First-principles data

Q: What does r²SCAN give for the F-F pair (FO–FO) in cubic yttrium(III) oxide (Ia-3) (charge 0, atom: F with 4 Y at 2.32 to 2.46 Å, 1 F at 2.48 Å and 4 O at 2.58 to 2.71 Å, part of the defect)?
A: The net Bader charge on F in the ground state is -0.86 e.

Q: What does r²SCAN give for an extra F atom in amorphous W4N (in one cell, at the highest saddle of the easiest endless path, with nearby atoms W 2.03, W 2.11, W 2.12, W 2.58 Å away) (remark: a learned potential made the glass)?
A: The F net atomic charge (Bader partitioning) is -0.82 e, the approximate partial molar volume of fluorine (per atom) is 10.8 Å^3 and the largest displacement magnitude among host atoms (on W) is 0.38 Å.